{"compound": "Fe3Ir", "space_group": "P4/mmm", "method": "HSE06", "density of states within about 0.2 eV of the Fermi energy [states/eV per atom]": 0.228, "spin polarisation of the electronic states near the Fermi level [%]": -22.14, "maximum site-projected spin moment [μB]": 3.163}
{"compound": "Bi2S2Se", "space_group": "R-3m", "method": "HSE06+D3(BJ)", "calculated energy gap [eV]": 1.36}
{"compound": "Co2WSi3", "space_group": "P-4m2", "method": "SOGGA", "remark": "without LO-TO splitting", "highest phonon wavenumber at q = 0 (without LO–TO splitting) [1/cm]": 415}
{"compound": "Fe5Pt4Ni4", "space_group": "I4/m", "system": "at 2 GPa", "method": "r2SCAN", "total magnetic moment per atom [μ_B/atom]": 1.49}
{"compound": "Au3Cu", "space_group": "Pm-3m", "system": "+1% biaxial strain in the (110) plane", "method": "LDA", "remark": "doubtful", "density of states within about 0.2 eV of the Fermi energy [states/eV per atom]": 0.325, "average Fermi velocity [10⁵ m/s]": 8.328}
{"compound": "Ca5SrTe6", "space_group": "C2/m", "method": "r2SCAN", "ΔH_f [eV atom⁻¹]": -1.94}
{"compound": "AsBHfTi", "space_group": "P6_3mc", "system": "at the lattice parameters of HfTiAsP", "method": "OFR2", "density of states within about 0.2 eV of the Fermi energy [states/eV per atom]": 0.386}
{"compound": "InSnCrCl6", "space_group": "P3", "method": "LDA", "remark": "doubtful", "hole conductivity effective mass (directional harmonic mean) [m_e]": 2.374}